Crystal & Symmetry & expt. & Method & Result \\
\hline
Cs3MnBr5 & I4/mcm & density 3.95 g/cm³ (Cs3CoCl5 type, X-ray density, X-ray powder diffraction) & r2SCAN+rVV10 & crystal density 4.10 g/cm³; energy above the convex hull of competing phases 9 meV per atom; E_coh 3.26 eV per atom \\
CsHgCoF6 & I-4m2 & - & r2SCAN+U & crystal density 5.39 g/cm³; energy above the convex hull of competing phases 82 meV per atom \\
alpha-quartz BeF2 & P3121 & BeF2 (amorphous): bulk modulus 19 GPa (adiabatic) & r2SCAN & bulk modulus K 24 GPa \\
SrMgZnN2 & P3m1 & - & HSEsol & computed band gap E_g 2.22 eV \\
Ra2SrMoO6 & R-3 & - & HSE06 & total magnetic moment per atom 0.00 Bohr magnetons per atom \\
cubic perovskite BaThO3 & - & - & r2SCAN & r2SCAN electronic dielectric constant 3.97 \\
RbK3Mn2F12 & P-4m2 & - & r2SCAN+U & computed band gap E_g 4.14 eV \\
Be2NbSi2N5 & P3m1 & - & r2SCAN & computed band gap E_g 1.44 eV \\
Cs6GaSb3 & P21/m & - & HSE06 & computed smallest valence-to-conduction band separation at the same k-point 1.35 eV \\
TiRu2Os3Al4 & P4/mmm & - & r2SCAN & crystal density 11.31 g/cm³; energy above the convex hull of competing phases 17 meV per atom; E_coh 6.23 eV per atom; DOS at the Fermi level 0.62 per eV per atom \\
La2YAl3 & P63/mmc & - & r2SCAN & total magnetic moment per atom 0.00 Bohr magnetons per atom \\
CsPdBr3 & P63/mmc & - & r2SCAN+rVV10 & crystal density 5.19 g/cm³; energy above the convex hull of competing phases 37 meV per atom; E_coh 3.01 eV per atom \\
Li2LaPd2As2 & R-3m & - & r2SCAN & total magnetic moment per atom 0.00 Bohr magnetons per atom \\
ScHfFe3Ir & P63mc & - & PBE & formation enthalpy -0.49 eV per atom \\
LaOsBr & P-3m1 & - & PBE & crystal density 7.08 g/cm³; E_coh 5.68 eV per atom; DOS at the Fermi level 0.46 per eV per atom \\
KTlS & P21/m & - & an optimally tuned hybrid (PBE-based) & tuned short-range Hartree–Fock exchange fraction 26.6 %; mean-square spread of the Wannier orbital chosen for optimal tuning 4.71 Å² \\